Computed values

crystal, space group, functional, result
cubic C7Sn, P-43m, DFT-PBE, hole effective mass (harmonic mean over directions) 0.371 m_e; G_Hill 193.3 GPa; aggregate Young's modulus Y (VRH) 466.4 GPa; stiffness matrix element C11 501.6 GPa; stiffness matrix element C12 146.0 GPa
Ca3P2, P-3m1, DFT (LDA), hole effective mass (harmonic mean over directions) 0.415 m_e